Calculated properties

At the DFT-LDA level, the Pb2SnSe2Te (110) surface [I4/mmm] (12.2 Å thin film) shows a computed electronic band gap of 0.19 eV.
In the lab, bulk AgCl (rock-salt, Fm-3m) shows a band gap of 3.2 eV (300 K, indirect). At the HSE level, the (110) surface of rock-salt AgCl [Fm-3m] (3.8 Å film) shows a computed electronic band gap of 3.22 eV.
At the GGA-PBE level, the Si3CGe2 (11-20) surface [P3m1] (3.6 Å thin film) shows a computed electronic band gap of 0.53 eV.
At the GGA-PBE level, the Ge6SiC (11-20) surface [P3m1] (3.9 Å thin film) shows a computed electronic band gap of 0.49 eV.
According to HSE, the (11-20) surface of BeZnO2 [P3m1] (5.9 Å film) has a computed electronic band gap of 4.23 eV.
At the r²SCAN level, the (11-20) surface of WTiC2 [P-6m2] (7.2 Å film) shows a computed electronic band gap of 0.00 eV.
At the DFT-LDA level, a (010)-oriented film of MgZn2S3 (film thickness ~12 Å, {110}-oriented with respect to the parent cubic axes, Se in place of the outermost S) shows a computed electronic band gap of 2.12 eV.
According to GGA-PBEsol, W2MoGe2Si4 [Fmm2] has a computed electronic band gap of 0.00 eV.